Simulation summary

[PBE] A-type yttria (#164) (remark: doubtful: it includes the strain energy of another functional's geometry): total energy with respect to the Ia-3 structure = 73.10 meV per atom
[r²SCAN] A-type lutetia (#164) (remark: doubtful: it includes the strain energy of another functional's geometry): total energy with respect to the Ia-3 structure = 81.74 meV per atom
[r²SCAN] Rh2O3(II)-type indium(III) oxide (remark: doubtful: it includes the strain energy of another functional's geometry): total energy with respect to the Ia-3 structure = 38.51 meV per atom
[MACE-MPA-0 (machine-learned potential)] La2O3 (P6/mmm): total energy with respect to the Ia-3 structure = 265.2 meV per atom